First-principles data

When hexagonal MoHfN2 [P-6, hexagonal] ([0001] axis strained uniaxially by +3%) is calculated with PBE, the density of states within about 0.4 eV of the Fermi level is 0.210 states/eV per atom, the energy relative to the unstrained cell is 15.39 meV/atom and the uniaxial stress, positive in tension is 13.65 GPa.
We ran r²SCAN on orthorhombic Mg3PAs [Pmm2, orthorhombic] (under biaxial strain of +3% in the (001) plane) and found that its energy relative to the unstrained cell is 14.85 meV/atom and its mean in-plane stress, positive in tension is 3.380 GPa.
When orthorhombic Pb3SeO6 [Cmcm, orthorhombic] (pressure: 3 GPa) is calculated with r2SCAN+rVV10, the lattice constant a is 10.38 Å, the lattice constant b is 11.50 Å, the lattice constant c is 5.798 Å, the density is 7.640 g/cm³, the mean distance to the nearest neighbour is 1.952 Å and the shortest distance from Se to its first shell of neighbours is 1.636 Å.
We ran r2SCAN+D3(BJ) on monoclinic ordered InTe0.5Se0.5 [Cm, monoclinic] (+2.25% [001]/[010] shear strain) and found that its energy relative to the unstrained cell is 1.118 meV/atom and its shear stress is 0.483 GPa.
When trigonal Al2NP [P3m1, trigonal] (under biaxial strain of +0.5% in the (0001) plane) is calculated with PBEsol, the strain normal to the (0001) plane is -0.254 %.
When Ga5AlN6 [Cm] (+0.8% biaxial strain in the (010) plane) is calculated with GFN1-xTB (tight binding), the volume is 13 Å³ per atom.
We ran PBE+D3(BJ) on hexagonal SbNbP2I2 [P-6m2, hexagonal] (at the lattice parameters of SbNbP2Br2) and found that its calculated band gap is 0.0 eV.
We ran PBE on tetragonal NbI4 [P4/mcc, tetragonal] and found that its volume is 53 Å³ per atom.
When orthorhombic ordered Zr2Ta0.5Nb0.5MoN4 [Fmm2, orthorhombic] (under biaxial strain of +2% in the (001) plane) is calculated with PET-MAD-S 1.6 (machine-learned potential), the energy relative to the unstrained cell is 15.07 meV/atom and the mean in-plane stress, positive in tension is 10.76 GPa.
When cubic Rb2Se (under biaxial strain of +0.8% in the (110) plane) is calculated with GW (G₀W₀@PBE), the calculated smallest direct gap is 3.484 eV.
When YSc5N6 [P-3m1] (+2.4% biaxial strain in the (0001) plane) is calculated with PBEsol, the density of states within about 0.4 eV of the Fermi level is 0.041 states/eV per atom, the energy relative to the unstrained cell is 18.20 meV/atom and the mean in-plane stress, positive in tension is 10.20 GPa.
We ran MACE-MPA-0 (machine-learned potential) on FeZn3Ni3Ge [P4mm] (remark: without LO-TO splitting) and found that its highest zone-center phonon frequency is 229 cm⁻¹.
When monoclinic ordered Zn0.5Hg0.5Se0.75Te0.25 [Pm, monoclinic] ([100] axis strained uniaxially by +2.4%) is calculated with PBEsol, the longest distance from Te to its first shell of neighbours is 2.763 Å and the mean transverse strain is -0.750 %.
We ran LDA on monoclinic Co3Rh2Ir [Cm, monoclinic] and found that its density of states within about 0.2 eV of the Fermi level is 1.409 states/eV per atom, its spin polarisation near the Fermi level is 11.01 % and its largest spin moment on one atom is 1.527 μB.
We ran PBEsol+D3(BJ) on trigonal ordered In0.75Ga0.25Se [P3m1, trigonal] (uniaxial [1-100] strain of +2%, laterally clamped) (remark: doubtful: the gap is so narrow that the bands may be crossed or inverted) and found that its calculated smallest direct gap is 0.127 eV.
We ran PBEsol on orthorhombic PtCo3Fe4 [Cmmm, orthorhombic] and found that its formation energy is 0.0 eV per atom.